Computed values

Task: estimate the r2SCAN+rVV10 result for the reaction O-AlMeCl* + N2H4 → O-AlCl(NHNH2)* + CH4 (co-reactant's ligand exchange; following O-H* + AlMe2Cl → O-AlMeCl* + CH4; the grafted Al is bonded to one O and one OH of the surface) on α-cristobalite SiO2(101) with 4.9 single silanols per nm² (1.63 nm² cell).
Answer: highest occupied orbital energy E_HOMO of the unreacted slab (vacuum level at zero) -7.32 eV, energy of the slab's lowest unoccupied state relative to the vacuum level before reaction -1.82 eV and change in outward electric dipole moment per cell on forming the activated complex from the unreacted surface 0.65 e Å

Task: estimate the r2SCAN+rVV10 result for the etch step (*Si)(*SiH)2SiBr + HCl(g) → (*Si)(*SiH)SiBrCl + *SiH2 (HCl breaking the Si-Si chain bond) on Si(110), with one H on each top Si atom (1.25 nm² cell) (remark: its k-points omit Γ, so the gap may be too wide).
Answer: slab valence band maximum (VBM) including surface states, relative to vacuum, before reaction -5.47 eV, slab LUMO energy vs. vacuum before the reaction step -3.39 eV, E_HOMO of the reacted slab (E_vac = 0, any gas product removed) -5.58 eV and E_LUMO − E_vac of the slab (after the step, any gaseous product desorbed) -3.56 eV

Task: estimate the r2SCAN+rVV10 result for the etch step (*Si)3CH + HF(g) + HF(g) → (*Si)3CF + HF(g) + H2(g) (HF replacing H, with a second HF as the proton's relay) on 4H-SiC(000-1) surface with each topmost C atom terminated by one H atom (supercell cross-section 0.98 nm²) (remark: on the hexagonally stacked one of this polytype's two terraces).
Answer: slab valence band maximum (VBM) including surface states, relative to vacuum, before reaction -4.09 eV, slab LUMO energy vs. vacuum before the reaction step -1.16 eV, E_HOMO of the reacted slab (E_vac = 0, any gas product removed) -4.50 eV and E_LUMO − E_vac of the slab (after the step, any gaseous product desorbed) -1.63 eV

Task: estimate the r2SCAN+rVV10 result for the reaction N-AlMeCl* + NH2 → N-AlCl(NH2)* + Me (ligand's substitution by a radical; following N-H* + AlMe2Cl → N-AlMeCl* + CH4; the grafted Al is bonded to one N and one NH2 of the surface) on (10-10) surface of AlN with one NH2 group on each outermost aluminum atom and one hydrogen atom on each outermost nitrogen atom (slab area 0.93 nm² per cell).
Answer: highest occupied orbital energy E_HOMO of the unreacted slab (vacuum level at zero) -5.77 eV, energy of the slab's lowest unoccupied state relative to the vacuum level before reaction -1.59 eV, post-reaction HOMO level of the slab relative to E_vac (any gaseous by-product removed) -5.70 eV and vacuum-referenced LUMO level of the slab after the step and desorption of any gaseous product -1.65 eV

Task: estimate the r2SCAN+rVV10 result for the etch step (*Si)GeF3 + HF(g) → *SiH + GeF4(g) (HF breaking the last Ge-Si back bond; once the site has reacted with 2 F2) on Si0.5Ge0.5(100)-(2×1), with one F on each dimer atom (at the Ge that starts bonded to F at 1.70, F at 1.76, F at 1.76, F at 2.27 and Si at 2.37 Å, whose 2.37 Å bond breaks, 1.22 nm² cell) (remark: its k-points omit Γ, so the gap may be too wide; one random arrangement of the alloy).
Answer: slab valence band maximum (VBM) including surface states, relative to vacuum, before reaction -7.29 eV and slab LUMO energy vs. vacuum before the reaction step -5.63 eV

Q: What does r2SCAN+rVV10 give for the etch step (*N)Si(OH)3 + H2O(g) → *NH + Si(OH)4(g) (H2O breaking the last Si-N back bond; once the site has reacted with 2 H2O) on a-Si3N4 surface at coverages of 4.3 nm⁻² for NH2 and 4.3 nm⁻² for NH (initial coordination shell of the reacting Si: 3 O at 1.63, 1.64 and 1.64 Å plus 1 N at 1.71 Å, scissile bond 1.71 Å, supercell area 1.16 nm²) (remark: one patch of a glass that a learned potential made; one site of one small amorphous model; the surface is metastable, as it has a lower form)?
A: The slab valence band maximum (VBM) including surface states, relative to vacuum, before reaction is -5.04 eV and the slab LUMO energy vs. vacuum before the reaction step is -1.06 eV.

Task: estimate the r2SCAN+rVV10 result for the reaction OH* + N2H4 → NHNH2* + H2O (surface group's replacement) on α-Al2O3(0001) bearing 15.3 bridging OH per nm² (hydroxylated) (slab area 1.37 nm² per cell).
Answer: highest occupied orbital energy E_HOMO of the unreacted slab (vacuum level at zero) -5.57 eV, energy of the slab's lowest unoccupied state relative to the vacuum level before reaction -0.59 eV and change in outward electric dipole moment per cell on forming the activated complex from the unreacted surface 0.52 e Å